Within r2SCAN+U, iron(III) tellurite (space group Pnma) is found to have an electron density of states mass of 5.2 m_e, an effective density of conduction states at 300 K of 3e+20 per cm³, a distance to the next conduction band of its spin of 0.00 eV, a hole mass of 3.1 m_e, a hole density of states mass of 2.7 m_e and an effective density of valence states at 300 K of 1.1e+20 per cm³.
Within r2SCAN, Mg3Ag2Au4 (space group C2/c) is found to have a resistivity times mean free path along worst axis of 19.1 ×10⁻¹⁶ Ω m².